Calculated properties

We ran GGA-PBE on the (11-20) surface plane of Zn2SeTe [P3m1, no. 156] (6.3 Å thick) and found that its CBM depth below vacuum is 3.60 eV.
We ran PET-OMAD-S+D3(BJ) (machine-learned potential) on a sheet of SnSSe [Cm] (1 layer) and found that its cleaving energy is 0.54 J m⁻².
We ran GGA-PBE on Sn4GeSi4C3 [Cm, no. 8] and found that its mean nearest-neighbour distance of Ge is 1.997 Å and its mean nearest-neighbour distance of Sn is 2.315 Å.
When TiN is calculated with GGA-PBE, the density of states N(E) averaged over approximately EF ± 0.2 eV is 0.424 states/eV per atom and the mean magnitude of the group velocity on the Fermi surface is 7.038 10⁵ m/s.
We ran PBE+rVV10L on a nanosheet of GaTaTe4 [P2/m, no. 10] (1 monolayer) (remark: doubtful: it includes the strain energy of another functional's geometry) and found that its formation enthalpy is -0.10 eV atom⁻¹.
We ran GGA-PBEsol on the (101) surface plane of CdIn2Se4 [I-42m, no. 121] (5.3 Å thick) (remark: doubtful: it includes the strain energy of another functional's geometry) and found that its specific surface energy is 0.47 J m⁻².
We ran PBE+D3 on SrFCl [P6_3/mmc, no. 194] (remark: doubtful: it includes the strain energy of another functional's geometry) and found that its formation enthalpy is -3.27 eV atom⁻¹.
We ran LDA on neutral interstitial Cd (Cd_i) in CaCd2As2 [P-3m1, no. 164] (calculated in a cell of 30 atoms) (remark: doubtful: a missing or small moment may come from starting with too little spin, or none) and found that its M_tot per cell is 0.000 μ_B and its largest on-site spin moment is 0.000 μ_B.
When the (010) surface plane of Ta2NbN3 [Imm2, no. 44] (4.5 Å thick) is calculated with GGA-PBEsol, the mean NN distance is 2.000 Å, the geometric slab thickness excluding atomic radii is 3.394 Å and the minimum nearest-neighbour distance is 1.982 Å.
When the (100) surface plane of CdO [P4_2/mnm, no. 136] (6.1 Å thick) is calculated with PBE+D3, the ionisation energy is 5.30 eV.
When the (111) surface plane of Au (21.2 Å thick) is calculated with GGA-PBE, the density of states N(E) averaged over approximately EF ± 0.2 eV is 0.296 states/eV per atom.
When Ni at the Co position (NiCo) (next to 4 Co, 4 Rh and 4 Ti) in Ti2Rh3Co3 [P-4m2, no. 115] (16.7% Ni substitution) is calculated with WC, the density of states N(E) averaged over approximately EF ± 0.4 eV is 1.109 states/eV per atom, the spin polarisation near the Fermi level is -24.00 %, the M_tot per cell is 4.715 μ_B and the largest on-site spin moment is 1.160 μ_B.